Calculated properties

compound & case & method & remark & result \\
\hline
process AsCl₂(NiPr₂)(g) + e⁻ → AsCl₂(g) + NiPr₂⁺(g, rearranged) + 2e⁻ & - & B2GP-PLYP-D3(BJ)//ωB97X-D3(BJ) & not checked against measurements & minimum energy thermochemically required for the reaction at 0 K 7.19 eV \\
B1 magnesium monoxide & (Sc_Mg–V_Mg) defect complex, charge +2, spin 3/2, about C2v symmetry, nucleus: Sc with 6 O at 2.05 to 2.17 Å, part of the defect, 3.57 Å from the atom with the most spin & HSE06 & not checked against measurements & e²qQ/h of ⁴⁵Sc 6.70 MHz; electric field gradient asymmetry parameter 0.84 \\
Si-N bond breaking by acid hydrolysis (H₃O⁺ in water, Si3N4 cluster model SiF₃-N(SiH₃)₂) & plus 4 explicit H2O, etchant conc. 1 M, proceeding associatively & PBE0-D3(BJ)/SMD//B3LYP-D4 & this method missed its lab check; the change with temperature is unreliable; probably too high, as the hydronium must stay beside the bond; ωB97M-V's Si-N barriers are far below those from measured etch rates & base-10 logarithm of the per-bond Eyring rate in s⁻¹ at 80 °C and an etchant concentration of 1 mol L⁻¹ 3.9; base-10 logarithm of the per-bond Eyring rate in s⁻¹ at 160 °C and an etchant concentration of 1 mol L⁻¹ 3.7 \\
amorphous InZnO_x (In/Zn = 1/3) & Zn atom (bonded to 5 O; 3.41 Å from the defect) at an O vacancy holding one H (charge -1; as H on metal; the missing O was bonded to 2 In and 2 Zn; nearest metals Zn at 1.9 Å, In at 1.9 Å, Zn at 2.1 Å, In at 2.4 Å and Zn at 2.7 Å) & r2SCAN & not checked against measurements; a learned potential made the glass; it may ionize in a larger cell; metals trap two of the electrons, and in HSE06 such forms are almost never as stable as charge +1; without the cell's charged background, about 0.2 eV higher per unit of positive charge; with the core hole its sign may differ & initial-state contribution to the Zn 1s binding energy shift from the average over Zn atoms in the defect-free film -0.27 eV; Zn 1s binding energy shift without final-state effects, relative to the same atom in the absence of the defect -0.06 eV \\
abstraction reaction MoF₅ + SiCl₃ → MoF₄ + SiCl₃F in the gas phase & - & PW6B95-D3(BJ)//ωB97X-D3(BJ) & the same calculation in ωB97M-V missed its lab check on transition metals' reaction enthalpies & heat of reaction ΔH at 298 K -248.7 kJ mol⁻¹ \\
amorphous InGaO_x (In/Ga = 1/1) & H atom (neighbours In at 1.89 Å (which has 4 O), In at 1.99 Å (5 O); nearest O at 2.59 and 2.83 Å) at an O vacancy holding one H (charge 0; as H on metal; the missing O was bonded to 2 In and 1 Ga; nearest metals Ga at 2.0 Å, In at 2.0 Å, In at 2.1 Å, In at 3.7 Å and Ga at 3.7 Å) & r2SCAN & a learned potential made the glass; it may ionize in a larger cell; this form is never the stable one in HSE06 & N_s↑ − N_s↓ in the atom's PAW sphere 0.032 electrons \\
bare TiSi₂ (001) substrate (C54 phase) & Cl atom (bonded to Ti of the surface; one of 3 alike) of reacted InCl3 (split into In (on Si) and 3 × Cl (on Ti)), areal coverage of 0.64 per square nanometer & PBEsol ΔSCF on r2SCAN+rVV10 geometries & not checked against measurements; the thin slab distorts; the surface is metastable, as it has a lower form; other products may be lower & BE(Cl 2p3/2) + Φ(adsorbate-free surface) − BE(Cl 2p3/2, Cl bonded to In in InCl₃ gas) -3.70 eV \\
rearranged amorphous Si₃N₄ with NH₂ and NH, then modified by adding 0.9 HCl per nm² & recoil ejection of Cl from the surface, T = 0 K, cell area A = 1.16 nm², outward recoil ⊥ surface, Cl bound to 1 surface Si, height −0.42 Å relative to the topmost atom & r2SCAN molecular dynamics & not checked against measurements; the fragment may still share charge with the slab where its flight was stopped; a learned potential made the glass & estimated final outward KE of ejected Cl following a recoil of 6.127 eV 0.29 eV \\